Simulation summary

Within r²SCAN+rVV10, one O atom on free-standing pristine monolayer h-BN (where it lands) is found to have a highest harmonic wavenumber of the guest with the sheet frozen of 685 cm^-1, a 2nd highest guest harmonic frequency in the rigid-sheet approximation of 517 cm^-1 and a wavenumber of the guest's 3rd highest vibration in the harmonic approximation (sheet immobilized) of 353 cm^-1.

Within r²SCAN+rVV10, one H2O molecule on a freestanding h-BN monolayer with one hydrogen-passivated nanopore (a six-atom hexagon removed, 6 rim atoms, one H per rim atom) (at the penetration transition state) is found to have a highest harmonic wavenumber of the guest with the sheet frozen of 3870 cm^-1, a 2nd highest guest harmonic frequency in the rigid-sheet approximation of 3760 cm^-1, a wavenumber of the guest's 3rd highest vibration in the harmonic approximation (sheet immobilized) of 1609 cm^-1, a 4th highest harmonic wavenumber of the guest species (membrane atoms fixed) of 366 cm^-1, a 5th highest harmonic wavenumber of the guest species (membrane atoms fixed) of 346 cm^-1 and a 6th highest harmonic wavenumber of the guest species (membrane atoms fixed) of 302 cm^-1.

Within r²SCAN+rVV10, one Xe atom on free-standing monolayer h-BN with a ten-atom hole (two fused rings) whose 8 rim atoms each carry one H (the relaxed defect's two sides differ, and one is called the upper, at the transition state for passing through) (remark: within the noise) is found to have a highest harmonic wavenumber of the guest with the sheet frozen of 93 cm^-1, a 2nd highest guest harmonic frequency in the rigid-sheet approximation of 71 cm^-1 and a real wavenumber along the path with the sheet held still of 12 cm-1.

an isolated CO molecule on unsupported graphene with a V10 pore (two fused hexagons removed) terminated by 8 H atoms, one per edge atom (at the penetration transition state) was studied in r²SCAN+rVV10, where its highest harmonic wavenumber of the guest with the sheet frozen equals 2163 cm^-1, its 2nd highest guest harmonic frequency in the rigid-sheet approximation equals 158 cm^-1 and its wavenumber of the guest's 3rd highest vibration in the harmonic approximation (sheet immobilized) equals 132 cm^-1.

Within r²SCAN+rVV10, Xe/SiO2 (one atom on a pristine free-standing hexagonal bilayer) (at the penetration transition state) is found to have a highest harmonic wavenumber of the guest with the sheet frozen of 176 cm^-1 and a 2nd highest guest harmonic frequency in the rigid-sheet approximation of 175 cm^-1.

a free-standing h-BN monolayer with one B vacancy and one Ne atom on its surface (at the penetration transition state) was studied in r²SCAN+rVV10, where its highest harmonic wavenumber of the guest with the sheet frozen equals 418 cm^-1, its 2nd highest guest harmonic frequency in the rigid-sheet approximation equals 383 cm^-1 and its wavenumber of the imaginary mode along the path with the sheet atoms held in place equals 165 cm^-1.

Within r²SCAN+rVV10, H2O/SiO2 (single molecule on a pristine free-standing hexagonal bilayer) (at the penetration transition state) is found to have a 7th highest harmonic wavenumber of the guest species (membrane atoms fixed) of 268 cm^-1, a 8th highest harmonic wavenumber of the guest species (membrane atoms fixed) of 258 cm^-1 and a wavenumber of the imaginary mode along the path with the sheet atoms held in place of 115 cm^-1.

one He atom on free-standing monolayer 1H-MoS2 with two neighbouring S vacancies in the upper face (at the penetration transition state) was studied in r²SCAN+rVV10, where its highest harmonic wavenumber of the guest with the sheet frozen equals 990 cm^-1, its 2nd highest guest harmonic frequency in the rigid-sheet approximation equals 831 cm^-1 and its wavenumber of the imaginary mode along the path with the sheet atoms held in place equals 227 cm^-1.

Within r²SCAN+rVV10, a single Br atom on a pristine freestanding h-BN monolayer (at the penetration transition state) (remark: bonds of the sheet break open; within the noise) is found to have a harmonic wavenumber of the guest with the sheet held still (3rd highest mode, negative if imaginary) of -34 cm-1.

one Se atom on free-standing monolayer h-BN with a divacancy (where it lands) was studied in r²SCAN+rVV10, where its highest harmonic wavenumber of the guest with the sheet frozen equals 278 cm^-1, its 2nd highest guest harmonic frequency in the rigid-sheet approximation equals 271 cm^-1 and its wavenumber of the guest's 3rd highest vibration in the harmonic approximation (sheet immobilized) equals 170 cm^-1.

Within r²SCAN+rVV10, one Ar atom on free-standing monolayer h-BN with a four-atom hole (one N and its three neighbours) whose 6 rim atoms are replaced by O (at the penetration transition state) is found to have a highest harmonic wavenumber of the guest with the sheet frozen of 246 cm^-1 and a 2nd highest guest harmonic frequency in the rigid-sheet approximation of 236 cm^-1.

a free-standing graphene sheet with one Cl atom on it and a V6 pore (one missing hexagon) whose 6 edge atoms are replaced by N (at the penetration transition state) was studied in r²SCAN+rVV10 (remark: within the noise), where its harmonic wavenumber of the guest with the sheet held still (3rd highest mode, negative if imaginary) equals -89 cm-1.